formula  case  theory  remark  estimated outward kinetic energy of the ejected H atom after a recoil of 3.642 eV [eV]  estimated outward kinetic energy of the ejected H atom after a recoil of 5.208 eV [eV]
Si(111) with a monolayer of H in on-top sites (one per top-layer Si)  recoil ejection of H from the surface, kick along the outward normal to the H atom, which has 1 H-Si bond to the surface and is outermost, 1.15 nm² cell at 0 K  r²SCAN molecular dynamics  not checked against measurements  0.08  1.68